{"compound": "isolated slab with 5 metal-atom layers built from bulk P42/nmc ZrO2 in the (101) orientation", "system": "indexed on a 3.6 × 3.6 × 5.2 Å cell, with 1 × (3 O replaced by 2 N) on each face per 45 Å² cell", "method": "r2SCAN+rVV10", "remark": "the same calculation in HSE06 missed its lab check; it may have no barrier to the lower form; only metastable; the k-mesh can miss a band edge", "ionisation energy (from the bulk band edge, face with the higher vacuum level) [eV]": 7.28, "ionisation energy (from the bulk band edge, face with the lower vacuum level) [eV]": 6.93}
{"compound": "gas-phase dissociative ionization e⁻ + Hf(OtBu)3 → Hf(OtBu)2 + OtBu⁺ (rearranged) + 2 e⁻", "method": "PBE0-D3(BJ)//ωB97X-D3(BJ)", "remark": "not checked against measurements", "thermochemical threshold energy at 0 K [eV]": 10.87}